{"formula": "free-standing (011) slab of polar orthorhombic (Pca21) HfO2 with 4 cation layers", "case": "polar axis [001], positive face: F⁻ added, negative face: O → F, 1 each per 37 Å²", "xc": "one-shot HSE06 on r²SCAN+rVV10 orbitals and geometries", "remark": "not checked against measurements; the bare film is only metastable", "formation energy per surface charge pair from the bare film and HF, with H2O as byproduct (negative values are favorable) [eV]": -4.186, "Δ(E_vac − E_VBM) relative to the bare film (bulk VBM, mean of the two faces) [eV]": 1.06}
{"formula": "free-standing (010) slab of polar orthorhombic (Pca21) ZrO2 with 6 cation layers", "case": "polar axis [001], 1 added O (peroxo) per side per 27 Å² cell", "xc": "LDA on r²SCAN+rVV10 geometries", "remark": "not checked against measurements; the bare film is only metastable", "energy to add oxygen from O2 to the adsorbate-free film as peroxide, per added atom (negative if downhill) [eV]": -0.023}
{"formula": "unsupported (101) nanosheet comprising 5 cationic layers of t-Hf0.5Zr0.5O2 (P42/nmc)", "case": "(hkl) relative to a 3.6 Å × 3.6 Å × 5.2 Å cell, planes alternately Hf and Zr, 3 O → 2 N, 1 times per face per 45 Å² cell", "xc": "r²SCAN+rVV10", "remark": "not checked against measurements; the bare film is only metastable; it may have no barrier to the lower form; only metastable", "E_sub per 2 N replacing 3 O (bare film reference, NH3 source, H2O by-product, negative if favorable) [eV]": 5.125, "Δ(E_vac − E_VBM) relative to the bare film (bulk VBM, mean of the two faces) [eV]": -0.36}